orthorhombic Ga1 O1 Y3 in Cmcm, orthorhombic
functional: r2SCAN meta-GGA
elongation of the equilibrium shape: 1.08
flatness of the equilibrium shape: 1.02
share of the equilibrium shape on its main form of face: 17 %
mean surface energy of the equilibrium shape: 1.132 J/m²
formation energy of a 5 nm particle: -1.395 eV per atom
sphericity of the equilibrium shape: 0.96